crystal	space group	method	minimum band offset relative to GaAs (HSE06) [eV]	Ev(GaAs) − Ev (HSE06, lowest-energy facet) [eV]	HSE06 conduction band offset relative to GaAs for the most stable surface [eV]
Pb3O4H2(110) surface	I-4	band alignment (HSE06, as a correction to r2SCAN+rVV10)	-0.03	-0.03	1.88